GaTiAsO6 [P21/c] by PET-MAD, harmonic, on a structure that the potential relaxed and DFT didn't => lowest optical phonon at Γ (negative if imaginary) by a learned potential 83 cm⁻¹, highest phonon at Γ without the LO shift by a learned potential 843 cm⁻¹, lowest phonon among the waves that double the cell (negative if imaginary) by a learned potential 58 cm⁻¹, most imaginary phonon (negative, or 0 if there is none) by a learned potential 0 cm⁻¹, top of the phonon spectrum by a learned potential 843 cm⁻¹, mean phonon frequency by a learned potential 415 cm⁻¹
triclinic PdC [P1] by r²SCAN+rVV10 (remark: the magnetic order is undecided) => largest atomic moment 0.48 μB, magnetisation 0.21 T, size of the spin polarisation at Fermi level 75 %, lead of parallel spins over the best other order 0.0 meV per magnetic atom
Hf3P4 [I-43d] by r2SCAN meta-GGA => net moment 0.0 μB per atom
cubic Hf₄Os₃Au(110) surface [Im3̄m] by r2SCAN meta-GGA => surface energy 2.1 J/m²
tetragonal Ca₂Si(101) surface [P4/nmm] by r2SCAN meta-GGA => surface energy 0.5 J/m²
monoclinic Ag₂Be₂SnS₅ [P2₁] by r²SCAN+rVV10 => energy of formation -0.6 eV per atom
LiHg2InS4 [I-4], (101) surface by r²SCAN+rVV10 (remark: may be polar) => surface energy 0.6 J/m²
Sr2CaH6 [P-62m] by HSE06 hybrid DFT => calculated least direct gap 4.78 eV